Benchmark for Mo3Al8 (C2/m)

Density: measured: 5.049 g/cm³ (monoclinic, phase stable above 1403 K, X-ray) | calculated: r2SCAN 5.1 g/cm³; PBE 5.01 g/cm³